First-principles data

| formula | symmetry | case | functional | remark | surface energy γ [J/m²] |
|---|---|---|---|---|---|
| (0 0 1)-oriented CoMnSi4 surface | Cmce, #64 | no spin | r²SCAN | may be polar | 2.20 |
| (1 0 2)-oriented ordered Na0.5Li0.5Ca2SbO surface | P4/mmm, #123 | - | r²SCAN+rVV10 | - | 1.05 |
| (2 0 1)-oriented Be5CdSe6 surface | P-4m2, #115 | - | r²SCAN | may be polar | 0.52 |
| (0 1 1)-oriented Ag8Ba surface | Imm2, #44 | - | GGA-PBEsol | - | 0.81 |
| Y3ZrO6 | R-3 | (10-11) surface | r²SCAN | may be polar | 1.16 |
| (1 0 0)-oriented GaSbS4 surface | I-4, #82 | - | r²SCAN+rVV10 | - | 0.44 |
| (2 1 0)-oriented ordered W0.75Mo0.25 surface | Pm-3n, #223 | - | r²SCAN | - | 3.54 |
| (11-20)-oriented Hf6Al6Ga6ScLa6Ca6SbO48 surface | R-3, #148 | - | r²SCAN | - | 1.52 |
| YTiWO5N | Pna21 | (210) surface | r²SCAN | - | 1.33 |
| (11-20)-oriented Tl4Te3O9 surface | P3_1, #144 | - | r²SCAN | perhaps lowered by a distortion | 0.32 |
| MgBeMn2Al4Mo3O16 | P3m1 | (01-11) surface | r²SCAN | may be polar | 1.58 |
| (2 2 1)-oriented ordered Ti2NbGa0.5Al0.5H surface | C2, #5 | - | r²SCAN | - | 1.97 |
| (10-11)-oriented ordered K0.5Na0.5O surface | P6_3/mmc, #194 | another cut | r²SCAN | may be polar | 0.64 |
| (1 1 -1)-oriented Zn2CdK2GeTe6 surface | C2/c, #15 | - | r²SCAN | - | 0.25 |
| (1 2 -1)-oriented KSb3S5 surface | P2_1/c, #14 | - | r²SCAN+rVV10 | - | 0.30 |
| (1 0 0)-oriented RbGeF3 surface | Pna2_1, #33 | - | r²SCAN | - | 0.19 |
| Li3TaO4 | C2/m | (110) surface | GGA-PBEsol | may be polar | 1.39 |
| (3 3 1)-oriented Ni2LiSi surface | Fm-3m, #225 | no spin | r²SCAN | - | 1.51 |
| (22-41)-oriented MoTa2N3 surface | P-62m, #189 | - | r²SCAN | - | 2.51 |
| (0 0 1)-oriented Zr5Si4O2S4 surface | I4mm, #107 | - | r²SCAN | - | 0.40 |
| (1 1 0)-oriented ordered Cs2Si2Te1.5Se3.5 surface | Cc, #9 | - | r²SCAN+rVV10 | - | 0.21 |
| (0 0 1)-oriented FeMn3 surface | Pmmm, #47 | - | r²SCAN | - | 1.74 |
| (1 0 0)-oriented kesterite SnZnAg2Te4 surface | - | - | r²SCAN | - | 0.41 |
| Sr2C3 | I-43d | (310) surface | r²SCAN | - | 0.65 |